Computed values

compound; case; method; remark; result
orthorhombic (Pca2_1) ZrO2(001) ferroelectric capacitor with W(110) electrodes at zero bias; 8 cation planes thick, bcc W strained to fit the film, abrupt single-domain model, polarization counted from cubic fluorite, with 1/2 N added for each outermost cation at its top interface, at the bottom electrode; r2SCAN+rVV10; "this method missed its lab check; includes any change in the interface's bonding"; "Φ_n(P away from electrode) − Φ_n(P toward electrode) -0.35 eV; λ_eff of the electrode/film interface -0.028 angstrom"
RuAl(110)/Pca2_1-Hf0.5Zr0.5O2(001)/RuAl(110) heterostructure under short-circuit boundary conditions; 8 cation planes thick, ordered alloy, CsCl-type RuAl strained to fit the film, abrupt single-domain model, polarization counted from cubic fluorite, with 1/2 O removed for each outermost cation at its top interface, at the top electrode; spin-polarized r2SCAN+rVV10 on geometries relaxed without spin; "the same calculation in r2SCAN+rVV10 missed its lab check; includes any change in the interface's bonding"; Φ_n(P away from electrode) − Φ_n(P toward electrode) -0.21 eV